Computed values

compound  symmetry  system  experiment  theory  remark  result
CaLa2Cd3  P4/mmm  -  -  HISS  -  lowest optical phonon at the zone centre (negative if imaginary) 58.13 cm⁻¹
Cd₃HgS₂Se₂  R3m, no. 160  -  -  DFT (r2SCAN)  -  volume 27.2 Å³ per atom
Ta₄GaC₂As  P6̄m2, no. 187  -  -  SCAN  -  density of states within about 0.2 eV of the Fermi level 0.284 states/eV per atom
LiAsF₆  C2/m, no. 12  -  -  DFT (r2SCAN)  -  electron effective mass 1.15 electron masses
Ge₂STe  R3m, no. 160  at 4 GPa  -  hybrid DFT (HSE06)  -  calculated smallest direct gap 0.584 eV
TaNb₄  R3̄m, no. 166  on the lattice of TaMo4  -  MACE-MPA-0 (machine-learned potential)  without LO-TO splitting  highest zone-center phonon 250 cm⁻¹
HfNi6Sn  P-6m2  -  -  SCAN+rVV10  -  density of states within about 0.2 eV of the Fermi level 0.451 states/eV per atom
CdAu₂Zn  P4/mmm, no. 123  -  -  AM05  -  volume 16.9 Å³ per atom
Zn2SnO4  Cmmm  -  -  MACE-MPA-0 (machine-learned potential)  -  volume 12.3 Å³ per atom
CrFeCoSn  F-43m  -  -  DFT (r2SCAN)  doubtful: the cells may be in different spin or electronic states, so their differences needn't come from the stated change  density 8.198 g/cm³; mean distance to the nearest neighbour 2.658 Å; lattice constant a 6.139 Å; mean distance from the Sn site to its 8 nearest neighbours 2.658 Å
LaLuIr4B4N2  Cmmm  -  -  DFT (PBEsol)  -  formation energy -0.93 eV per atom
NaYO2  P63/mmc  -2% uniaxial strain along [11-20]  -  PET-OMat-S (machine-learned potential)  -  energy relative to the unstrained cell 3.519 meV/atom; uniaxial stress, positive in tension -3.942 GPa
LaCd  Cmcm  -  -  SG4  -  transverse speed of sound in a polycrystal 1.530 km/s; elastic Debye temperature 167.2 K
IrPt₇  Fm3̄m, no. 225  -  -  r2SCAN+SOC  -  volume 15.2 Å³ per atom
ScHfO₂  P6₃/mmc, no. 194  -  -  HISS  -  density of states within about 0.2 eV of the Fermi level 0.331 states/eV per atom
NaGaGeBrCl5  P1  -  -  DFT (PBEsol)  -  lowest optical phonon at the zone centre (negative if imaginary) 28.06 cm⁻¹; mean electronic relative permittivity 3.746; long-wavelength refractive index (mean over directions) 1.935
LiBa₂AgBi₂  P6̄m2, no. 187  -  -  DFT (LDA)  -  volume 30.9 Å³ per atom
Pb3Sn2S2Se3  R3m  -1% biaxial strain in the (11-20) plane  -  HISS+SOC  -  calculated band gap 0.42 eV
La₂SnSe  P4/mmm, no. 123  -  -  hybrid DFT (HSE06)  -  elastic Debye temperature 240.8 K
PdAg₄Sn  C2/m, no. 12  -  -  HSEsol  -  density of states within about 0.2 eV of the Fermi level 0.248 states/eV per atom
Ta₂Nb₂W₄B₃C  Cm, no. 8  -  -  PET-OMat-S (machine-learned potential)  -  shear modulus (Hill average) 95.27 GPa; Young's modulus (Hill average) 252.1 GPa; highest zone-centre vibration of the computed cell 713.9 cm⁻¹; energy of mixing from TaNbW2C2 and TaNbW2B2 in the Pm structure 4.841 meV/atom; Poisson's ratio (Hill average) 0.323; longitudinal speed of sound in a polycrystal 5.222 km/s
BaPdGa  P-6m2  -  -  DFT (PBEsol)  -  formation energy -0.58 eV per atom
In₃GaP₃As  Amm2, no. 38  -  -  hybrid DFT (HSE06)  -  lattice constant a 4.135 Å; lattice constant b 8.256 Å; lattice constant c 11.71 Å; density 4.835 g/cm³; mean distance to the nearest neighbour 2.475 Å; shortest distance from Ga to its first shell of neighbours 2.399 Å
Mg2Cd2HgTe5  R3m  -3.6% biaxial strain in the (0001) plane  -  DFT (r2SCAN)  without LO-TO splitting  highest zone-center phonon 288 cm⁻¹
HfTi₂Au  P4/mmm, no. 123  -  -  DFT (PBEsol)  -  elastic constant C13 118.4 GPa; elastic constant C33 146.1 GPa; elastic constant C44 88.90 GPa; Poisson's ratio (Hill average) 0.323; longitudinal speed of sound in a polycrystal 4.289 km/s; transverse speed of sound in a polycrystal 2.194 km/s
Cu2SnS3  Cmc21  -  Cu2SnS3 (phase not stated): Debye temperature = 214 K  DFT (PBEsol)  -  elastic Debye temperature 301.3 K
Co₂Ni₂GeTi  P4mm, no. 99  -  -  MACE-MPA-0 (machine-learned potential)  doubtful: it relaxed to a cell whose proportions differ from the given one's by over 8%  lowest optical phonon at the zone centre (negative if imaginary) 122.8 cm⁻¹
Cd6ZnS7  R3m  -  -  DFT (r2SCAN)  -  hole mass (harmonic mean over directions) 0.392 m_e
Pb2Ge2STe3  R3m  -  -  DFT (PBEsol)  -  volume 27.7 Å³ per atom
cubic perovskite CsMgCl₃  -  -  -  BEEF-vdW  doubtful  hole mass (harmonic mean over directions) 1.501 m_e
MgCd2HgS4  Pm  -2.4% uniaxial strain along [001]  -  DFT (r2SCAN)  -  longest distance from Mg to its first shell of neighbours 2.466 Å; mean transverse strain 0.851 %
Rb2SrMgBi2  P-4m2  -  -  DFT (PBEsol)  doubtful  static dielectric constant 14.9